Simulation summary

MgZn3S3Se (#160); PBEsol; orientationally averaged effective hole mass (harmonic average) 0.375 m₀
ZnSn3O4 (#99); rev-vdW-DF2; CBM effective mass 0.57 m₀